r2SCAN predicts that WNi3Pt3Cu5 [Cm] has a volumetric mass density of 13.82 g cm⁻³, a mean nearest-neighbour distance of 2.532 Å, an a of 11.31 Å, a cell length b of 3.743 Å, a length of lattice vector c of 7.170 Å and a lattice parameter β (conventional cell) of 90.77 degrees.
HSE06 predicts that a neutral Pt vacancy in RbKPtTe2 [Imm2] (40-atom supercell) has a theoretical widest gap in the density of states around E_F of 0.893 eV, a net spin magnetisation per cell of 2 μB and a maximum local spin moment of 0.270 μB.
HSE06 gives ZrTi2N4 [Cmcm] a N(E) within ~0.4 eV of E_F of 0.033 states/eV per atom.
HSE06 predicts that B2CS (110) [I-42d] (10.2 Å thick film) has a theoretical E_g (direct) of 1.966 eV.
PBEsol gives an As-for-Cr substitution in CrIr3 [Pm-3m] (1/8 substitution) a N(E) within ~0.4 eV of E_F of 0.752 states/eV per atom, a degree of spin polarisation around E_F of 28.24 %, a net spin magnetisation per cell of 7.489 μB and a maximum local spin moment of 1.666 μB.
r2SCAN gives an Al-for-Ge substitution in Ba3NiGe2O8 [P-3m1] (1/4 substitution) a maximum local spin moment of 1.955 μB.
r2SCAN gives NaCl-type SnAs (110) (4.0 Å thick film) a mean nearest-neighbour distance of 2.701 Å, a distance between the top and bottom atomic planes of the slab of 2.709 Å and a shortest interatomic contact of 2.701 Å.
SevenNet-0 (machine-learned potential) predicts that LaYGa2O6 [R32] has a formation enthalpy of -2.68 eV atom⁻¹.
r2SCAN gives a neutral Te antisite on the Ti site in a sheet of TiGeTe4 (relative to the pure elements, supercell of 36 atoms) a ΔE_f of 3.74 eV.
HSE06 gives CsAgAu2Se2 [C2/m] a theoretical widest gap in the density of states around E_F of 2.338 eV and a theoretical ε(lowest unoccupied) − ε(highest occupied) of 2.338 eV.
SCAN+rVV10 predicts that a P-for-C substitution (next to 1 Si, 2 Ti and 1 W) in WTi2SiC4 [Pm] (1/16 substitution) has a N(E) within ~0.4 eV of E_F of 0.324 states/eV per atom.
MACE-MPA-0+D3(BJ) (machine-learned potential) gives W4Se5Te3 [P3m1] a Hill-averaged shear modulus G_H of 30.82 GPa, a Young's modulus (Voigt–Reuss–Hill average) of 78.13 GPa, a stiffness matrix element C11 of 150.6 GPa, a stiffness matrix element C12 of 30.15 GPa, a stiffness matrix element C13 of 22.18 GPa and a stiffness matrix element C33 of 79.18 GPa.
OFR2 predicts that a Hg-for-Al substitution in SrTiPt2Al [I-4m2] (1/5 substitution) (remark: doubtful: it includes the strain energy of another functional's geometry) has an energy of substitution of 1.30 eV.
r2SCAN predicts that Rb3KIn4Sb4H4 [R3m] has an average volume per atom of 30.5 Å3/atom.
AM05 gives Ta8ScV15 [R-3m] a N(E) within ~0.4 eV of E_F of 1.339 states/eV per atom.
GAM predicts that a Zn-for-Ta substitution in wolframite InTaO4 (1/4 substitution) has a net spin magnetisation per cell of 3 μB and a maximum local spin moment of 0.699 μB.
SCAN gives CdAg5Al10 [Cm] (two solute atoms far from each other) a N(E) within ~0.4 eV of E_F of 0.331 states/eV per atom.
PBEsol gives Ge substituting for Sn in Fe6SnSi [P4/mmm] (1 in 4) an energy of substitution of -0.85 eV.
r2SCAN predicts that Ca2Cu3AlSn4 [P-4m2] has an a of 4.329 Å, a length of lattice vector c of 11.54 Å, a volumetric mass density of 5.930 g cm⁻³, a mean nearest-neighbour distance of 2.753 Å and an Al–neighbour distance averaged over the 8 closest atoms of 2.889 Å.
r2SCAN gives neutral O in an interstitial position in KLiMnCl6 [P312] (27-atom supercell) a maximum host-atom displacement of 0.073 Å.
r2SCAN gives UFeSi (010) [Pnma] (7.7 Å thick film) a WF of 4.18 eV.
r2SCAN+SOC predicts that Sn substituting for Ga in Mg4Au3Ga [P4/mmm] (1 in 4) (remark: doubtful) has a N(E) within ~0.4 eV of E_F of 0.262 states/eV per atom.
TASK gives the (11-20) surface of RbTlI2 [R3m] (14.7 Å film) an electron affinity χ of 0.58 eV.
LDA predicts that S substituting for Te in Cd2SeTe [P3m1] (1 in 9) (remark: doubtful: it includes the strain energy of another functional's geometry) has an energy of substitution of -0.62 eV.